intermetallic La3Ni4 (space group No. 63) by r2SCAN → ε″ (interband, 3 eV) 16, ε″ (interband, 5 eV) 6.9
Zr2CrPd (space group P4/mmm) by r2SCAN → ε″ (interband, 3 eV) 15, ε″ (interband, 5 eV) 10
intermetallic Ca2Au6Zn3 (space group No. 167) by r2SCAN → ε″ (interband, 0.5 eV) 93, ε″ (interband, 0.75 eV) 54, ε″ (interband, 1 eV) 33, ε″ (interband, 1.25 eV) 22, ε″ (interband, 1.5 eV) 17, ε″ (interband, 2 eV) 16
intermetallic La2Pd3Zn4In (space group No. 115) by r2SCAN → ε″ (interband, 3 eV) 8.6, ε″ (interband, 5 eV) 5.7